DFT results

crystal & symmetry & theory & first-shell ⟨d⟩ at the Hg site [Å] \\
\hline
Sn2Hg4Se3Te3 & Cm & PBEsol & 2.953 \\
Hg6TeS2Se3 & Cm & PBE & 3.044 \\